Simulation summary

r²SCAN shifted to the HSE06 gap gives monoclinic La₂Ti₂SiO₉ in C2/m a static refractive index n(0) of 2.06, a high-frequency relative permittivity of 4.23, a refractive index n (λ = 589 nm) of 2.11, a static electronic birefringence of 0.098, a birefringence (λ = 589 nm) of 0.109 and an Abbe number V_d of 29.
r²SCAN+rVV10 gives rhombohedral SnS₂ in R3̄m a 5s orbital population per Sn atom (occupied states) of 1.2, a barycentre of the filled part of the Sn 5s band referenced to the valence band edge E_v of -7.51 eV, a 5p orbital population per Sn atom (occupied states) of 2.0, a 3p orbital population per S atom (occupied states) of 4.5 and a barycentre of the filled part of the S 3p band referenced to the valence band edge E_v of -1.92 eV.
r²SCAN predicts that orthorhombic TaCoNiRh in Pmmm has a ⟨q_Bader⟩(Ta) of 1.41 e, a ⟨q_Bader⟩(Co) of -0.23 e, a ⟨q_Bader⟩(Ni) of -0.35 e and a ⟨q_Bader⟩(Rh) of -0.83 e.
r²SCAN gives rhombohedral MgAg₄Al₂ in R3̄m (remark: metallic, and in good metals electrons carry most of the heat) a bulk-to-shear modulus ratio of 2.86, a longitudinal sound velocity of 4.03 km s⁻¹, a transverse speed of sound of 1.97 km s⁻¹, a Debye-averaged speed of sound of 2.21 km s⁻¹, a Debye temperature of 253 K and a glass limit of κ_lat of 0.65 W m⁻¹ K⁻¹.
HSE06 predicts that cubic LiScPdGe in F4̄3m has a calculated band-gap energy of 0.79 eV.
HSE06 gives NaPHSe3 in C2/m a calculated band-gap energy of 2.14 eV.
r²SCAN gives tetragonal Ca₂ScRh₇As₃ in I4̄m2 a C_abs/V of a small sphere in water (400–700 nm) of 19 μm²/μm³ and a C_abs/V of a small sphere in water (700–1350 nm) of 4.7 μm²/μm³.
r²SCAN gives cubic MgMnAu₂ in Fm3̄m a K_0 of 106 GPa.
r²SCAN+rVV10 gives monoclinic C₇H₁₃Cl₂N₃O₂ in P2₁ a cell volume per atom of 9.7 Å^3/atom.
r²SCAN+rVV10 gives NiPtBi6 in C2/m a 3d orbital population per Ni atom (occupied states) of 8.9, a Ni 3d-band center vs. E_F (occupied states) of -2.16 eV, a 5d orbital population per Pt atom (occupied states) of 9.0, a Pt 5d-band center vs. E_F (occupied states) of -3.78 eV, a 6s orbital population per Bi atom (occupied states) of 1.9 and a Bi 6s-band center vs. E_F (occupied states) of -11.12 eV.
r²SCAN predicts that hexagonal Hf₄SiC₂As in P6̄m2 has a N(E_F) with SOC of 0.32 per eV per atom.
r²SCAN+rVV10 gives vacancy-ordered double perovskite Cs₂HfBr₆ a ΔE_hull of 0.0 meV atom⁻¹, a crystal binding energy relative to isolated atoms of 3.83 eV/atom, a density ρ of 4.92 g cm⁻³ and a DFT+SOC formation energy of -1.922 eV/atom. Experimentally, Cs2HfBr6 (Fm-3m) has a formation enthalpy of -1793 kJ/mol, or -2.065 eV/atom (298 K).
HSE06 gives PbCd2Br6 in C2/m a calculated minimum direct energy gap of 4.16 eV, a calculated band gap with SOC of 3.58 eV and a calculated minimum vertical band gap in the presence of SOC of 3.81 eV.
r²SCAN predicts that hexagonal Y₃CrGa₃Ge₂ in P6̄2m has a shortest Cr–Ga bond length of 2.69 Å, a shortest Ga–Ge bond length of 2.73 Å and a shortest Y–Cr bond length of 2.90 Å.
r²SCAN gives trigonal SrNbVO₆ in P3 a ⟨q_Bader⟩(Sr) of 1.71 e, a ⟨q_Bader⟩(Nb) of 2.80 e, a ⟨q_Bader⟩(V) of 2.34 e and a ⟨q_Bader⟩(O) of -1.14 e.
r²SCAN gives tetragonal Zr₆RuZn in I4/mmm a magnitude of C_Q(Zn) of 8.60 MHz and a highest Zn NQR frequency of 2.58 MHz.
r²SCAN predicts that tetragonal Pt₄CuAl₃ in I4/mmm has a C11 of 307 GPa, a C12 of 170 GPa, a C13 of 165 GPa, a C33 of 283 GPa, a C44 of 93.9 GPa and a C66 of 138 GPa.
r²SCAN predicts that tetragonal ScCo₂NiB in P4/mmm has a 2p orbital population per B atom (occupied states) of 2.9 and a B 2p-band center vs. E_F (occupied states) of -4.44 eV.
r²SCAN+U predicts that orthorhombic Mn₃SiO₄F₂ in Pnma has a ⟨q_Bader⟩(Mn) of 1.59 e, a ⟨q_Bader⟩(Si) of 3.30 e, a ⟨q_Bader⟩(O) of -1.60 e and a ⟨q_Bader⟩(F) of -0.84 e.
r²SCAN gives cubic NbMnRuAl in F4̄3m a ⟨q_Bader⟩(Nb) of 0.90 e, a ⟨q_Bader⟩(Mn) of -0.02 e, a ⟨q_Bader⟩(Ru) of -2.14 e and a ⟨q_Bader⟩(Al) of 1.26 e.
r²SCAN gives tetragonal CaAg₂Ge in P4/nmm an orbital-resolved DOS at E_F for Ca 3d (eV⁻¹ per Ca atom) of 0.032, an orbital-resolved DOS at E_F for Ag 4d (eV⁻¹ per Ag atom) of 0.015, an orbital-resolved DOS at E_F for Ge 4s (eV⁻¹ per Ge atom) of 0.001 and an orbital-resolved DOS at E_F for Ge 4p (eV⁻¹ per Ge atom) of 0.17.
r²SCAN predicts that tetragonal BaPd₂P₂ in P4/mmm has an interband ε_2 at 3 eV of 6.6 and an interband ε_2 at 5 eV of 4.9.
HSE06 gives tetragonal ZrNi₂Ge₂ in I4/mmm a calculated band-gap energy of 0.00 eV.
r²SCAN gives Mn2Co4Zn3 in P-3m1 a magnetic moment of 1.33 Bohr magnetons per atom.
r²SCAN predicts that TiCr3Ni12 in P4/mmm has an average Bader volume per Ti atom of 8.7 Å^3, an average Bader volume per Cr atom of 9.7 Å^3 and an average Bader volume per Ni atom of 11.6 Å^3.
r²SCAN predicts that orthorhombic RbNa₂PdO₂ in Pnnm has a ΔE_f of -1.06 eV/atom.
r²SCAN predicts that orthorhombic Pd₅Zn₂Al in Pbam has a main component V_zz of the EFG tensor at Zn of 1.43 ×10²¹ V/m², an asymmetry parameter η of the Zn EFG tensor of 0.50, a magnitude of C_Q(Zn) of 4.22 MHz, a highest Zn NQR frequency of 1.21 MHz, a main component V_zz of the EFG tensor at Al of 1.46 ×10²¹ V/m² and an asymmetry parameter η of the Al EFG tensor of 0.65.
r²SCAN predicts that monoclinic WP₄ in C2/c has a K_0 of 152 GPa.
r²SCAN predicts that tetragonal Rb₂PaMoO₆ in I4/mmm has a calculated band-gap energy of 0.48 eV.
r²SCAN predicts that Zn3B7O13Cl in R3c has a m_n* parallel to the (001) plane of 0.58 m0 and an electron effective mass along c of 0.65 m0.
r²SCAN gives tetragonal Ti₂VIr in P4/mmm a 3d orbital population per Ti atom (occupied states) of 2.9, a Ti 3d-band center vs. E_F (occupied states) of -2.04 eV, a 3d orbital population per V atom (occupied states) of 3.9, a V 3d-band center vs. E_F (occupied states) of -1.48 eV, a 5d orbital population per Ir atom (occupied states) of 8.0 and an Ir 5d-band center vs. E_F (occupied states) of -3.74 eV.
r²SCAN+rVV10 predicts that triclinic NiIn₂Se₄ in P1 has a calculated minimum direct energy gap of 0.62 eV.